Computed values

r²SCAN run on Pr7LaCs24Sb16O48 [#164] (remark: 4f levels left out) finished: computed band gap = 3.31 eV